{"compound": "antipolar orthorhombic (Pbca) ZrO2 with Ce on 6.25% of the cation sites", "system": "clamped to the polar phase's (001) plane at -1% biaxial strain, in its own lowest orientation, one quasi-random Zr30Ce2O64 cell", "method": "r2SCAN+rVV10", "remark": "not checked against measurements", "calculated band-gap energy (counting any defect levels) [eV]": 2.55}
{"compound": "a-Al2O3/a-InGaZn4O7 stack", "system": "O atom (bonded to 1 H at 0.97 Å, 1 Al at 1.80 Å and 1 Zn at 2.01 Å; bonded to the added H; 0.1 Å into the amorphous InGaZn4O7 from the interface) at C on O's site with added H (charge 0; spin moment 1 μB; 1.4 Å into the amorphous InGaZn4O7 from the interface) in a stack", "method": "r2SCAN ΔSCF on HSE06 geometries", "remark": "atoms' shifts narrowly missed their lab check; one small model of the interface; the mean of any spin-split line; includes a wider rearrangement of the stack; a lower structure may be missing", "oxygen 1s binding energy minus its average over the interior of the amorphous InGaZn4O7 lacking the defect [eV]": 2.38}
{"compound": "vacant O site with NH introduced, located close to where amorphous SiO2 meets amorphous InGaZnO4 in model 2", "system": "in the amorphous InGaZnO4, 3.2 Å away from interface 1", "method": "r2SCAN", "remark": "one site in one model; the passivant doesn't stay bonded at the defect; this method missed its lab check", "length of the O-H bond, charge 0 [Å]": 1.018, "harmonic-approximation O-H stretch wavenumber ν̃ at q = 0 [cm⁻¹]": 2642, "O-D stretch frequency in the harmonic approximation, charge state 0 [cm⁻¹]": 1923, "anharmonic fundamental O–²H stretch wavenumber, charge state 0 [cm⁻¹]": 1603}
{"compound": "gas-phase reaction BBr3(OMe2) → BBr3 + Me2O", "method": "CCSD(T)//PBE0-D3(BJ)", "enthalpy of bond dissociation at 298 K [kJ mol⁻¹]": 63.2}
{"compound": "Pt", "space_group": "Fm-3m", "system": "vanadium (V, which isn't a vacancy) on Pt's site", "method": "RPBE", "remark": "the same calculation in PBEsol missed its lab check", "relaxation volume ΔV_rel [Å3]": -2.8, "formation energy sensitivity to equibiaxial tensile strain in the (111) plane, ∂E_form/∂ε [meV/%]": 30, "∂E_form/∂ε for [100] uniaxial loading with free lateral relaxation, tensile strain positive [meV/%]": 7}
{"compound": "a-InGaZnO (In:Ga:Zn = 3:1:1)", "system": "Zn atom (bonded to 4 O at 1.91 to 2.12 Å), melt-quench model no. 4, without defects", "method": "HSE06 on r2SCAN geometries", "remark": "such values missed their lab check; a learned potential made the glass", "⁶⁷Zn NMR quadrupolar coupling parameter C_Q [MHz]": 25.4}
{"compound": "elementary step Zn(C2H5)F* + * → ZnF* + C2H5* on W(110)", "method": "rev-vdW-DF2", "remark": "this method missed its lab check; an adsorbate has partly split; no saddle, as the path falls straight to the products; further bonds break past the saddle; the top lies below the separated reactants or products", "barrier along the proposed path, relative to the adsorbed reactant [eV]": -0.06}
{"compound": "V_O–2H complex near the interface of a-Al2O3 on a-InGa3Zn2O8", "system": "in the amorphous Al2O3, 1.2 Å away from interface 1", "method": "r2SCAN", "remark": "one site in one model; shallow levels aren't counted; the passivant doesn't stay bonded at the defect; includes a wider rearrangement of the stack; its depth differs with its charge", "q(E_F = E_VBM), a-InGa3Zn2O8 [e]": 4, "equilibrium charge state at E_F = E_C in a-InGa3Zn2O8 [e]": 2}
{"compound": "RuCp2 adsorbed on Si(100)-(2×1), with one F on each dimer atom", "system": "adsorbed as the whole molecule, 0.85 per square nanometre", "method": "rev-vdW-DF2//r2SCAN+rVV10", "remark": "not checked against measurements; the gap nearly closes, so it's sensitive to the cell and method", "adsorption energy, defined as E(adsorbate/surface) − E(surface) − E(free adsorbate) [eV]": -0.35}
{"compound": "oxygen interstitial defect in amorphous In-Ga-Zn oxide of metal composition In:Ga:Zn = 3:1:2", "system": "at a site where it rests at charge 0 as a peroxide ion, with O bonded to Ga at 1.95 Å, Zn at 2.38 Å, and O bonded to Zn at 1.98 Å, In at 2.40 Å, In at 2.50 Å", "method": "DD-PBE0", "remark": "a learned potential made the glass; not checked against measurements, and a related check on crystals missed; a single hole may be bound too weakly; one site in one model; includes a lasting rearrangement of the glass", "transition level ε(-1/0) measured down from the CBM [eV]": 0.57, "transition level ε(-2/-1) measured down from the CBM [eV]": 1.40, "transition level ε(-1/0) measured from the VBM [eV]": 2.53, "transition level ε(-2/-1) measured from the VBM [eV]": 1.70}
{"compound": "AlCu3", "space_group": "Pmmn, no. 59", "system": "Cu vacancy, with b the longer of the a and b axes", "method": "r2SCAN", "remark": "this method missed its lab check on diffusion in compounds", "migration barrier along the a axis [eV]": 0.93, "activation energy for diffusion along a (formation + migration), stoichiometric crystal at 300 °C [eV]": 1.92, "E_m along b [eV]": 0.90, "activation energy Q for diffusion ∥ b, defect formation energy plus migration barrier, stoichiometric compound at 300 °C [eV]": 1.89, "migration energy along b, referenced to the lowest-energy metastable state on the migration path [eV]": 0.84, "activation energy for migration along [001] [eV]": 0.95}
{"compound": "gaseous W(C6H6)(CO)2", "system": "name: (benzene)dicarbonyltungsten", "method": "PBE0-D3(BJ)//ωB97X-D3(BJ)", "remark": "not checked against measurements", "IE_v [eV]": 7.00, "adiabatic ionization potential [eV]": 6.86, "EA (vertical) [eV]": 1.19, "adiabatic electron affinity (AEA) [eV]": 1.47, "anion vertical electron detachment energy (VEDE) [eV]": 1.90}
{"compound": "Rh(cyclo[CCHCHCHCH])/Rh(111)", "method": "r2SCAN+rVV10//rev-vdW-DF2", "remark": "the same calculation in rev-vdW-DF2 missed its lab check; the slab's lower magnetic state isn't used", "E_f [reference phases: Rh(s), CH4(g), H2(g)] [eV]": 6.02}
{"compound": "Si-terminated bare CoSi2(111) surface (outermost trilayer Si-Co-Si)", "system": "surface Co atom (bonded to H and 7 Si; 0.5 Å below the adsorbate-free surface's top heavy atom) beside reacted SiH3(NMe2) (split into C2H8NSi (on Co and Si) and H (on Co and Si)), adsorbate coverage of 0.91 per nm²", "method": "PBEsol ΔSCF on r2SCAN+rVV10 geometries", "remark": "its lab check passed, but had no case like this; its calibration, in a metal, may not carry over; other products may be lower", "Co 2p3/2 binding energy (referenced to the Fermi level, calibrated to one measured line) [eV]": 778.50}
{"compound": "Cu (copper)", "space_group": "Fm-3m, no. 225", "system": "freestanding 0.72-nm-thick (100)-oriented thin film, 4 layers of atoms, upper face decorated with ordered fluorine adatoms at an areal density of 7.8 nm⁻²", "method": "RPBE on rescaled r2SCAN geometries", "remark": "not checked against measurements", "energy of adsorption per fluorine atom from 1/2 F2, negative when bound, neglecting zero-point vibrations [eV]": -2.76}
{"compound": "clean W(110) vs. β-Si3N4(0001) bearing 6.0 OH/nm² and 6.0 NH/nm²", "system": "initial uptake of tetrakis(dimethylamido)hafnium after the inhibitor (dimethylamino)trimethylsilane (100 Pa; a layer with a one-molecule gap in each cell wherever it stays), gas-phase precursor at a pressure of 10 Pa", "method": "transition-state theory on optB88-vdW//r2SCAN+rVV10 (no better than guessing on published processes)", "remark": "r2SCAN+rVV10 missed its lab check on sticking probabilities; first steps on ideal surfaces, not a film's selectivity; the slab has a lower form; this approach missed its lab check on selectivity; uptake on W(110) may be too high; uptake on hydroxylated Si3N4 is rough", "log₁₀ of the uptake-rate ratio of W(110) to hydroxylated Si3N4 at 150 °C": 0.0, "log₁₀ of the uptake-rate ratio of W(110) to hydroxylated Si3N4 at 250 °C": 0.0, "log₁₀ of the uptake-rate ratio of W(110) to hydroxylated Si3N4 at 350 °C": 0.0}